monoclinic CuCdGaS3 (space group No. 8) by an optimally tuned hybrid (PBE-based) => tuned share of exact exchange at short range 26.2 %, spread of the Wannier function that it's tuned on 0.79 Å²
(11-22)-oriented hexagonal Y5Ge3 surface (space group No. 193) by r2SCAN+rVV10 => work function 3.3 eV